First-principles data

the gas-phase dissociative ionization e⁻ + 4-ClC6H4NH2 → C6H4Cl (SMILES Clc1cc[c]cc1) + NH2⁺ + 2 e⁻, parent molecule: 4-chloroaniline / r2SCAN-D4//ωB97X-D3(BJ) / minimum energy thermochemically required for the reaction at 0 K: 15.28 eV
gas-phase dissociative ionization e⁻ + Ni(CO)3(py) → Ni(CO)2(py) + CO⁺ + 2 e⁻, py: pyridine / B2GP-PLYP-D3(BJ)//ωB97X-D3(BJ) (remark: not checked against measurements) / minimum energy thermochemically required for the reaction at 0 K: 15.57 eV
gas-phase dissociative electron attachment e⁻ + MoO2Cl(NEtMe) → MoO2Cl⁻ + NEtMe / r2SCAN-D4//ωB97X-D3(BJ) (remark: not checked against measurements; a ground state's spin is unsure) / minimum energy thermochemically required for the reaction at 0 K: 1.29 eV
dissociation of an isolated InHI molecule into InH and I⁻ upon capture of a free electron / PBE0-D3(BJ)//ωB97X-D3(BJ) (remark: not checked against measurements) / minimum energy thermochemically required for the reaction at 0 K: -1.23 eV
dissociation of an isolated OsBr4 molecule into OsBr3 and Br⁻ upon capture of a free electron / PBE0-D3(BJ)//ωB97X-D3(BJ) (remark: not checked against measurements; a ground state's spin is unsure) / minimum energy thermochemically required for the reaction at 0 K: -0.63 eV
the gas-phase dissociative electron attachment e⁻ + SiH2(py) → SiH(py) + H⁻, py: pyridine / ωB97M-V//ωB97X-D3(BJ) (remark: not checked against measurements) / minimum energy thermochemically required for the reaction at 0 K: 2.28 eV
gas-phase ion-pair formation e⁻ + RuMe4 → RuMe3⁺ + CH3⁻ + e⁻ / PBE0-D3(BJ)//ωB97X-D3(BJ) (remark: not checked against measurements) / minimum energy thermochemically required for the reaction at 0 K: 9.93 eV
the gas-phase dissociative electron attachment e⁻ + MoF5(NCO) → MoF5 + NCO⁻ / PBE0-D3(BJ)//ωB97X-D3(BJ) (remark: not checked against measurements) / minimum energy thermochemically required for the reaction at 0 K: -0.95 eV
electron-induced loss of a singly charged chlorine cation from gas-phase TaH2Cl leaving neutral TaH2 and 2 free electrons / PBE0-D3(BJ)//ωB97X-D3(BJ) (remark: not checked against measurements; a ground state's spin is unsure) / minimum energy thermochemically required for the reaction at 0 K: 18.16 eV
reaction PbOCl(g) + e⁻ → PbO⁻(g) + Cl(g) / r2SCAN-D4//ωB97X-D3(BJ) (remark: not checked against measurements) / minimum energy thermochemically required for the reaction at 0 K: 1.20 eV
dissociation of an isolated RuHCl molecule into RuCl and H⁻ upon capture of a free electron / B2GP-PLYP-D3(BJ)//ωB97X-D3(BJ) (remark: not checked against measurements; a ground state's spin is unsure) / minimum energy thermochemically required for the reaction at 0 K: 1.79 eV
gas-phase electron-impact dissociative ionization OsI + e⁻ → Os⁺ + I + 2e⁻ / B2GP-PLYP-D3(BJ)//ωB97X-D3(BJ) (remark: not checked against measurements) / minimum energy thermochemically required for the reaction at 0 K: 10.81 eV
dissociation of an isolated ZrHF molecule into ZrH and F⁻ upon capture of a free electron / B2GP-PLYP-D3(BJ)//ωB97X-D3(BJ) (remark: not checked against measurements; a ground state's spin is unsure) / minimum energy thermochemically required for the reaction at 0 K: 3.46 eV
the gas-phase dissociative ionization e⁻ + PH2(NEt2) → PH(NEt2)⁺ + H + 2 e⁻ / PBE0-D3(BJ)//ωB97X-D3(BJ) (remark: not checked against measurements) / minimum energy thermochemically required for the reaction at 0 K: 9.54 eV
e + W(O)H → O + WH+ + 2e (dissociative ionization, gas phase) / ωB97M-V//ωB97X-D3(BJ) (remark: not checked against measurements) / minimum energy thermochemically required for the reaction at 0 K: 15.02 eV
the gas-phase ion-pair formation e⁻ + GaBr3(PMe3) → GaBr2(PMe3)⁺ + Br⁻ + e⁻ / PBE0-D3(BJ)//ωB97X-D3(BJ) (remark: not checked against measurements) / minimum energy thermochemically required for the reaction at 0 K: 6.48 eV
gas-phase ion-pair formation e⁻ + Zr(MeCp)(OMe) → Zr(MeCp)⁺ + OCH3⁻ + e⁻ / r2SCAN-D4//ωB97X-D3(BJ) (remark: not checked against measurements) / minimum energy thermochemically required for the reaction at 0 K: 8.95 eV
gas-phase dissociative electron attachment e⁻ + GaMe2(NMe2) → GaMe(NMe2) + CH3⁻ / r2SCAN-D4//ωB97X-D3(BJ) (remark: not checked against measurements) / minimum energy thermochemically required for the reaction at 0 K: 3.15 eV
gas-phase dissociative electron attachment e⁻ + GaH2Me → GaH2 + CH3⁻ / B2GP-PLYP-D3(BJ)//ωB97X-D3(BJ) (remark: not checked against measurements) / minimum energy thermochemically required for the reaction at 0 K: 3.23 eV
gas-phase dissociative electron attachment e⁻ + C6H6 → Ph + H⁻, parent molecule: benzene / r2SCAN-D4//ωB97X-D3(BJ) (remark: not checked against measurements) / minimum energy thermochemically required for the reaction at 0 K: 3.88 eV
gas-phase ion-pair formation e⁻ + Ru(allyl)(CO)2 → Ru(allyl)(CO)⁻ + CO⁺ + e⁻ / B2GP-PLYP-D3(BJ)//ωB97X-D3(BJ) (remark: not checked against measurements; a ground state's spin is unsure) / minimum energy thermochemically required for the reaction at 0 K: 14.77 eV
the gas-phase dissociative electron attachment e⁻ + GaMeF2 → GaF2 + CH3⁻ / B2GP-PLYP-D3(BJ)//ωB97X-D3(BJ) (remark: not checked against measurements) / minimum energy thermochemically required for the reaction at 0 K: 3.33 eV
OH⁻ formation from gaseous Ir(OH)3 by electron-induced ion-pair dissociation, leaving Ir(OH)2⁺ / CCSD(T)//ωB97X-D3(BJ) (remark: not checked against measurements; includes a large, rough spin-orbit shift) / minimum energy thermochemically required for the reaction at 0 K: 9.92 eV
the gas-phase dissociative electron attachment e⁻ + ZrHF2 → ZrHF⁻ + F / r2SCAN-D4//ωB97X-D3(BJ) (remark: not checked against measurements) / minimum energy thermochemically required for the reaction at 0 K: 6.14 eV
electron-induced cleavage of a free MoF3(NH2) molecule into neutral MoF3, the NH2⁺ fragment ion and 2 outgoing electrons / CCSD(T)//ωB97X-D3(BJ) (remark: not checked against measurements) / minimum energy thermochemically required for the reaction at 0 K: 14.00 eV
gas-phase dissociative ionization e⁻ + ZnCl(OtBu) → ZnCl⁺ + OtBu + 2 e⁻ / PBE0-D3(BJ)//ωB97X-D3(BJ) (remark: not checked against measurements) / minimum energy thermochemically required for the reaction at 0 K: 12.41 eV
dissociation of an isolated RhClBr molecule into RhCl and Br⁻ upon capture of a free electron / r2SCAN-D4//ωB97X-D3(BJ) (remark: not checked against measurements) / minimum energy thermochemically required for the reaction at 0 K: -0.34 eV
electron-induced loss of a singly charged fluorine cation from gas-phase CF3COOH leaving neutral CF2C(O)OH and 2 free electrons, parent molecule: trifluoroacetic acid / CCSD(T)//ωB97X-D3(BJ) / minimum energy thermochemically required for the reaction at 0 K: 22.43 eV
gas-phase dissociative ionization e⁻ + GeMe(OMe)2 → Ge(OMe)2 + CH3⁺ + 2 e⁻ / PBE0-D3(BJ)//ωB97X-D3(BJ) (remark: not checked against measurements) / minimum energy thermochemically required for the reaction at 0 K: 11.04 eV
gas-phase dissociative ionization e⁻ + Ni(dmamp)2 → Ni(dmamp)⁺ + dmamp + 2 e⁻, dmamp: 1-dimethylamino-2-methyl-2-propoxo / ωB97M-V//ωB97X-D3(BJ) (remark: not checked against measurements) / minimum energy thermochemically required for the reaction at 0 K: 10.91 eV
dissociation of an isolated NClBr2 molecule into NClBr and Br⁻ upon capture of a free electron / ωB97M-V//ωB97X-D3(BJ) (remark: not checked against measurements) / minimum energy thermochemically required for the reaction at 0 K: -2.20 eV
gas-phase dissociative ionization e⁻ + AlH2(NHtBu) → AlH2 + NHtBu⁺ (rearranged) + 2 e⁻ / PBE0-D3(BJ)//ωB97X-D3(BJ) (remark: not checked against measurements) / minimum energy thermochemically required for the reaction at 0 K: 9.10 eV